Computed values

| Formula | Case | Theory | Remark | Result |
|---|---|---|---|---|
| gaseous TeH⁺ | triplet, cation of: tellurium monohydride | ωB97X-D3(BJ) | - | internuclear separation R(Te–H) 1.661 angstrom |
| amorphous In2O3 | O atom (bonded to 3 In; 2.83 Å from the defect) at interstitial H (charge +1; as a hydroxyl; nearest metals In at 2.6 Å, In at 2.6 Å, In at 2.6 Å, In at 3.1 Å and In at 3.5 Å) | LAK on r²SCAN geometries | such values missed their lab check; a learned potential made the glass | ¹⁷O quadrupolar coupling constant C_Q 4.65 MHz |
| clean copper (111) surface | reaction [C5HF6O2]* + Ru(EtCp)2 → EtCp* + [C5HF6O2]Ru(EtCp)* (Ru(EtCp)2 = bis(ethylcyclopentadienyl)ruthenium) at a full inhibitor layer of hexafluoroacetylacetone (enol) (bound by Hhfac → C5HO2F6* + ½ H2; 2.7 per nm²), 1.48 nm² cell, gas at 10 Pa | transition-state theory on optB88-vdW//r²SCAN+rVV10 | not checked against measurements; from a constrained structure, not a true saddle; the final products' energy is unknown; with estimated vibrations | log10(net TOF / s⁻¹) at 150 °C, without competing reactions -32.9; log10(net TOF / s⁻¹) at 250 °C, without competing reactions -26.7; log10(net TOF / s⁻¹) at 350 °C, without competing reactions -22.5 |
| wurtzite GaN alloyed with Nd at 4.17% of the cation sites | stress-free, one quasi-random Ga46Nd2N48 cell | DFT-PBEsol | not checked against measurements | piezoelectrically stiffened longitudinal sound velocity along the c axis 7.56 km/s |
| Ru(0001) with 4.0×10¹⁴ Cl/cm² on its terrace | etch step *RuO + *Cl → RuOCl(g) (the Ru is an adatom, and takes Cl from the terrace), 1.01 nm² cell | r²SCAN+rVV10 | not checked against measurements; the product is barely a minimum | reaction energy to the adsorbed products, before desorption 0.40 eV |
| the gas-phase oxidative addition Ru(chd)(CO)2 + HCl → RuH(chd)Cl(CO)2 | chd: 1,3-cyclohexadiene | transition-state theory with Eckart tunneling on r²SCAN-D4//ωB97X-D3(BJ) | the same calculation in ωB97M-V missed its lab check on rates; part of the path wasn't followed, so the barrier may be higher; a lower saddle may exist; overstated, as the saddle lies below the reactants; may be far slower at low pressure | decadic logarithm of the reaction rate constant in cm³ per molecule per second at 100 °C in the high-pressure limit -10.1; decadic logarithm of the reaction rate constant in cm³ per molecule per second at 200 °C in the high-pressure limit -10.8; decadic logarithm of the reaction rate constant in cm³ per molecule per second at 300 °C in the high-pressure limit -11.2; decadic logarithm of the reaction rate constant in cm³ per molecule per second at 400 °C in the high-pressure limit -11.5 |
| amorphous In-Ga-Zn oxide (In:Ga:Zn = 1:1:4) | O atom (neighbours Ga at 1.81 Å (which has 4 O), Zn at 1.94 Å (4 O), Ga at 1.98 Å (4 O); 2.94 Å from the defect) at an O vacancy (charge 0; the missing O was bonded to 1 In, 1 Ga and 2 Zn; nearest metals Ga at 1.6 Å, Zn at 1.7 Å, In at 2.4 Å, Zn at 2.6 Å and Zn at 3.3 Å) | r²SCAN with a full core hole | such values missed their lab check; a learned potential made the glass | E_onset(with defect) − E_onset(without defect) for the same atom's O K-edge absorption -0.56 eV; ΔE_centroid (O K-edge XAS, relative to the same atom without the defect) -0.07 eV |
| SiH3(NMe2) adsorbed on bare monoclinic HfO2(-111) | coverage 0.76 per nm², intact | RPA@PBEsol//r²SCAN+rVV10 | not checked against measurements | adsorption energy E_ads (negative = exothermic) -1.57 eV |